First-principles data

r2SCAN+rVV10 gives LiYbBi in Pnma a Wulff shape elongation of 1.05, an ECS flatness of 1.01, a surface area fraction of the dominant form on the equilibrium crystal shape of 30 %, an area-averaged γ of the equilibrium crystal shape (ECS) of 0.826 J m-2, a formation energy E_f of 5 nm NPs of -0.734 eV/atom and a particle sphericity from the Wulff construction of 0.95.

In the lab, Ga2S3 (Cc) shows a band gap of 2.8 eV. DD-r2SCANH with spin-orbit coupling gives monoclinic Ga2S3 a computed band gap of 3.60 eV.

r2SCAN+rVV10 gives Bi2O2Te in I4/mmm a computed band gap of 0.16 eV.

r²SCAN gives φ-AgIn2(101) in I4/mcm a γ_surf of 0.57 J m-2.

r2SCAN+rVV10 gives PdGeTe4 in P2/m a mean atomic volume of 25.6 Å³/atom.

r2SCAN+rVV10 predicts that AgTe3(100) in Im-3m has a ΔE_ads(H2O) with the XC functional of this run of -0.36 eV.

HSE06 gives scheelite CaWO4 a net magnetic moment μ of 0.00 μB per atom.

r²SCAN predicts that BaMg11Al in C2/m has a G-modulus of 26 GPa and a modulus of elasticity in tension of 64 GPa.

r²SCAN gives La2Al17(0001) in R-3m a γ_surf of 0.89 J m-2.

RPBE predicts that BiTe in P-3m1 (remark: on (0001)) has an electrochemical double layer capacitance per unit area at the RPBE level of 8.8 μF/cm² and an E_pzc from RPBE of -0.32 V.

r²SCAN gives Gd2Pd2Cd in P4/mbm a G-modulus of 29 GPa and a modulus of elasticity in tension of 79 GPa.

r2SCAN+rVV10 gives LiEu2Zn in P4/mmm a mean atomic volume of 28.1 Å³/atom.

r2SCAN+rVV10 gives Ni5Se8(111) in F-43m (spin-unpolarized) a γ_surf of 0.68 J m-2.

r²SCAN predicts that MnFe2Sn3(110) in Cmmm has an electron work function of 4.33 eV.

r²SCAN predicts that Ca3Al2TiSi3O13F2 in Cc has a bulk modulus B0 of 134 GPa.

r2SCAN+rVV10, against HSE06's band edges predicts that the Zn(Al) defect in AgMg2AlTe4 in I-42m has a defect donor level below the conduction band edge of 2.45 eV, an acceptor level position above Ev of 0.23 eV and a depth ΔE of the deepest defect level from the closer of Ec and Ev of 0.23 eV.